DFT results

Within rev-vdW-DF2, orthorhombic Ti-Co-Ir-Al compound Ti3CoIr2Al6 (space group No. 65) is found to have an electronic density of states near the Fermi level (within about 0.4 eV) of 0.668 states/eV per atom.